{"formula": "a Ga vacancy with added H near the interface of amorphous SiO2 on amorphous InGaZnO4 (model 2)", "case": "2.4 Å into the amorphous InGaZnO4 from interface 1", "xc": "HISS", "remark": "one site in one model; includes a wider rearrangement of the stack; not checked against measurements", "passivation reaction energy at the midgap Fermi level of amorphous InGaZnO4, chemical potential set by H2 molecules (negative if exothermic) [eV]": -2.09}
{"formula": "Si dangling bond (backed by three O) with added H near the interface of nitrided SiO2 on Si(110)", "case": "6.1 Å into the amorphous SiO2 from interface 1", "xc": "hybrid DFT (HSE06)", "remark": "one site in one model; a lower structure may be missing; this method missed its lab check", "passivation reaction energy ΔEr (products minus reactants, H2 molecules as the atom reservoir, EF at mid-gap of Si) [eV]": -1.94}